Calculated properties

Q: What does r2SCAN with HSE06 band edges give for O vacancy in RbTmO2 in R-3m (in the growth that favours it most) (remark: further charges may be stable)?
A: The formation energy with Fermi level at valence band top (charge +2) is -3.83 eV, the formation energy with Fermi level at valence band top (charge +1) is -1.18 eV and the formation energy with Fermi level at valence band top (charge 0) is 3.04 eV.

Q: What does r2SCAN with HSE06 band edges give for H in an interstitial position (H_i) in cubic Cd4Al6MoO16 in I-43m, no. 217 (growth conditions giving the lowest defect formation energy)?
A: The formation energy with Fermi level at valence band top (charge +1) is -2.62 eV and the formation energy with Fermi level at valence band top (charge -1) is 5.75 eV.

Task: estimate the r2SCAN+rVV10 with HSE06 band edges result for a substitutional Al impurity at the Mg site (AlMg) in tetragonal Mg2TeSe in I-42d, no. 122 (growth conditions giving the lowest defect formation energy) (remark: further charges may be stable).
Answer: formation energy with Fermi level at valence band top (charge +1) -1.60 eV and formation energy with Fermi level at valence band top (charge -1) 4.35 eV

Task: estimate the r2SCAN with HSE06 band edges result for a substitutional Mg impurity at the Na site (MgNa) in monoclinic NaPbB5O9 in P21/c, no. 14 (growth conditions giving the lowest defect formation energy) (remark: further charges may be stable).
Answer: formation energy with Fermi level at valence band top (charge +1) -2.05 eV, formation energy with Fermi level at valence band top (charge 0) 2.15 eV and formation energy with Fermi level at valence band top (charge -1) 8.14 eV